DFT results

PBEsol predicts that monoclinic K₂SrZn₂SeS₃ (space group No. 8) has a ΔE_mix vs. C2/m K₂SrZn₂S₄ and C2/m K₂SrZn₂Se₄ of -3.165 meV per atom and a hole eff. mass (directional harmonic avg.) of 0.847 m_e.